DFT results

We ran PET-OMat-S (machine-learned potential) on ordered BeSiAs0.5P1.5 (space group No. 5) and found that its volume per atom is 17.4 Å^3/atom.
We ran PBEsol on PbCdSeTe (space group No. 160) and found that its volume per atom is 27.6 Å^3/atom.
We ran PBEsol on HfPtGa2 (space group No. 63) and found that its volume per atom is 16.3 Å^3/atom.
When LaScCu2O4 (space group No. 164) is calculated with mBEEF, the volume per atom is 15.8 Å^3/atom.
We ran PBEsol on Ta2MnRu (space group No. 225) and found that its volume per atom is 14.7 Å^3/atom.
We ran PET-MAD-S 1.6 (machine-learned potential) on In5GaP5As (space group No. 25) and found that its volume per atom is 25.2 Å^3/atom.
When ordered Hf0.75Ti0.25P (space group No. 156) is calculated with SevenNet-l3i5 (machine-learned potential), the volume per atom is 17.5 Å^3/atom.
When CdSnGeO5 (space group No. 15) is calculated with HSE06, the volume per atom is 12.9 Å^3/atom.
When ordered PbMnS1.5Te0.5 (space group No. 6) is calculated with r2SCAN+rVV10 (remark: not the ground state), the volume per atom is 28.1 Å^3/atom.
When MnGe4 (space group No. 229) is calculated with HSE06 (remark: doubtful), the volume per atom is 19.3 Å^3/atom.
We ran PBEsol on ordered Mg0.75Zn1.25Ge (space group No. 215) and found that its volume per atom is 18.7 Å^3/atom.
When Ge3C (space group No. 166) (+1.6% biaxial strain parallel to (0001)) is calculated with r²SCAN, the volume per atom is 17.7 Å^3/atom.
When TaRh2Zn (space group No. 225) is calculated with HSE06, the volume per atom is 14.5 Å^3/atom.
We ran PET-OMat-S (machine-learned potential) on BaCaBeSb2 (space group Cmc21) (+1.6% biaxial strain in the (100) plane) and found that its volume per atom is 31.0 Å^3/atom.
We ran HSE06 on SrZnInSi2 (space group Imm2) and found that its volume per atom is 21.8 Å^3/atom.
We ran HSE06 on Mg2BC2 (space group No. 139) and found that its volume per atom is 11.5 Å^3/atom.